Computed values

formula; system; method; remark; result
gaseous AlMe2(AsH3)⁻; singlet, anion of: (arsine)dimethylaluminium; ωB97X-D3(BJ); -; "Hirshfeld atomic charge of Al -0.16 e; net Hirshfeld charge of each methyl (CH3) ligand -0.38 e; Hirshfeld charge on the arsine ligand -0.09 e"
amorphous Al2O3 with 7.2 OH groups/nm²; "surface Al atom (bonded to 5 O, and to N of the adsorbate; 1.9 Å below the adsorbate-free surface's top heavy atom) beside intact adsorbed 1,2,4-triazole, coverage 0.90 per nm²"; HSE06 ΔSCF on r2SCAN+rVV10 geometries; "one small patch, and a learned potential made the glass; the surface is metastable, as it has a lower form"; Al 2p3/2 binding energy shift relative to the substrate peak 0.51 eV
bare RuAl(110) surface; C atom (bonded to 2 H and 2 C) of intact adsorbed EtCOOH, coverage 1.00 per nm²; PBEsol ΔSCF on r2SCAN+rVV10 geometries; its lab check passed, but had no case like this; Fermi-referenced C 1s XPS binding energy calibrated to a single measured peak 285.12 eV
amorphous InGaZnO4 with a low mass density of 4.75 g cm⁻³; O atom (bonded to 1 In, 1 Ga and 1 Zn at 1.81 to 2.13 Å), defect-free, quenched sample 8; DFT (r2SCAN); "such values missed their lab check; a learned potential made the glass"; "¹⁷O quadrupolar coupling constant C_Q 5.70 MHz; EFG asymmetry parameter η 0.15"